Calculated properties

At the HSE06 on r2SCAN geometries level, an In atom (bonded to 6 O at 2.05 to 2.50 Å) in amorphous InGaZnO4 (cooled at 270 K/ps) (defect-free, quenched sample 7) (remark: such values missed their lab check, which had only other elements; a learned potential made the glass) shows a quadrupole coupling C_Q of ¹¹⁵In of 384 MHz.
At the r2SCAN with semicore states level, an In atom (bonded to 5 O at 2.11 to 2.30 Å) in amorphous In-Ga-Zn oxide (In:Ga:Zn = 2:2:1) (defect-free, quenched sample 8) (remark: such values missed their lab check, which had only other elements; a learned potential made the glass) shows a quadrupole coupling C_Q of ¹¹⁵In of 290 MHz.
According to HSE06 on r2SCAN geometries, an In atom (bonded to 5 O; to 6 O without the defect; 2.21 Å from the defect) at an O vacancy (charge +2; the missing O was bonded to 2 In and 1 Ga; nearest metals In at 2.0 Å, In at 2.2 Å, Ga at 2.3 Å, In at 3.6 Å and Zn at 3.8 Å) in amorphous InGaZnO_x (In/Ga/Zn molar ratio 10/1/1) (remark: such values missed their lab check, which had only other elements; a learned potential made the glass; includes a lasting rearrangement of the glass) has a quadrupole coupling C_Q of ¹¹⁵In of 246 MHz.
At the DFT (r2SCAN) level, an In atom (with a share of the trapped electrons; neighbours O at 2.06, 2.07, 2.19 and 2.23 Å; nearest metal In at 2.99 Å; 3.21 Å from the defect) at interstitial H (charge -1; as a hydroxyl; nearest metals In at 2.6 Å, In at 2.7 Å, In at 2.7 Å, In at 3.2 Å and In at 3.2 Å) in non-crystalline In2O3 (remark: such values missed their lab check, which had only other elements; a learned potential made the glass; it may ionize in a larger cell; metals trap two of the electrons, and in HSE06 such forms are almost never as stable as charge +1; includes a lasting rearrangement of the glass) shows a quadrupole coupling C_Q of ¹¹⁵In of -221 MHz and a field-gradient asymmetry η of 0.46.
At the DFT (r2SCAN) level, an In atom (bonded to 6 O; 3.13 Å from the defect) at an O vacancy holding two H (charge +2; as one H on metal and a hydroxyl; the missing O was bonded to 1 In and 3 Zn; nearest metals In at 2.0 Å, Zn at 2.1 Å, Zn at 2.3 Å, Zn at 2.8 Å and Zn at 3.1 Å) in amorphous InGaZnO_x (In/Ga/Zn molar ratio 3/1/1) (remark: such values missed their lab check, which had only other elements; a learned potential made the glass) shows a quadrupole coupling C_Q of ¹¹⁵In of 240 MHz and a field-gradient asymmetry η of 0.58.
At the LAK on r2SCAN geometries level, an In atom (bonded to 5 O and 1 H; to 6 O without the defect; 1.98 Å from the defect) at an O vacancy holding one H (charge +1; as H on metal; the missing O was bonded to 2 In and 1 Ga; nearest metals Ga at 1.9 Å, In at 2.0 Å, In at 2.1 Å, Ga at 3.4 Å and In at 3.6 Å) in non-crystalline In-Ga oxide of metal composition In:Ga = 2:1 (remark: such values missed their lab check, which had only other elements; a learned potential made the glass; the sign means little, as η is near 1) shows a quadrupole coupling C_Q of ¹¹⁵In of -268 MHz.
According to DFT (r2SCAN), an In atom (bonded to 6 O; 2.71 Å from the defect) at interstitial H (charge +1; as a hydroxyl; nearest metals Zn at 2.4 Å, Zn at 2.5 Å, Ga at 2.6 Å, In at 2.7 Å and In at 2.8 Å) in amorphous In-Ga-Zn oxide (In:Ga:Zn = 4:2:3) (remark: such values missed their lab check, which had only other elements; a learned potential made the glass) has a quadrupole coupling C_Q of ¹¹⁵In of 240 MHz and a field-gradient asymmetry η of 0.71.
According to LAK on r2SCAN geometries, an In atom (bonded to 6 O; 3.69 Å from the defect) at an O vacancy holding one H (charge +1; as H on metal; the missing O was bonded to 2 In and 2 Zn; nearest metals Zn at 1.8 Å, Zn at 2.3 Å, In at 2.5 Å, In at 2.6 Å and Zn at 2.8 Å) in non-crystalline In-Zn oxide of metal composition In:Zn = 1:3 (remark: such values missed their lab check, which had only other elements; a learned potential made the glass) has a quadrupole coupling C_Q of ¹¹⁵In of -154 MHz.
According to LAK on r2SCAN geometries, an In atom (bonded to 6 O; 3.80 Å from the defect) at an O vacancy (charge 0; the missing O was bonded to 3 In; nearest metals In at 1.7 Å, In at 1.8 Å, In at 2.8 Å, In at 3.3 Å and In at 3.7 Å) in amorphous In-Zn oxide (In:Zn = 2:1) (remark: such values missed their lab check, which had only other elements; a learned potential made the glass) has a quadrupole coupling C_Q of ¹¹⁵In of 132 MHz.
According to HSE06 on r2SCAN geometries, an In atom (bonded to 6 O at 2.14 to 2.23 Å) in non-crystalline In-Ga oxide of metal composition In:Ga = 1:1 (defect-free, quenched sample 3) (remark: such values missed their lab check, which had only other elements; a learned potential made the glass; the sign means little, as η is near 1) has a quadrupole coupling C_Q of ¹¹⁵In of -108 MHz.
According to HSE06 on r2SCAN geometries, an In atom (bonded to 6 O; 3.95 Å from the defect) at an O vacancy (charge +2; the missing O was bonded to 3 Ga; nearest metals Ga at 2.5 Å, Ga at 2.6 Å, Ga at 2.8 Å, Zn at 3.5 Å and Ga at 3.6 Å) in amorphous InGaZnO_x (In/Ga/Zn molar ratio 1/2/1) (remark: such values missed their lab check, which had only other elements; a learned potential made the glass; includes a lasting rearrangement of the glass) has a quadrupole coupling C_Q of ¹¹⁵In of 210 MHz.
According to HSE06 on r2SCAN geometries, an In atom (bonded to 6 O at 2.06 to 2.34 Å) in non-crystalline In-Zn oxide of metal composition In:Zn = 1:1 (defect-free, quenched sample 3) (remark: such values missed their lab check, which had only other elements; a learned potential made the glass) has a quadrupole coupling C_Q of ¹¹⁵In of -281 MHz.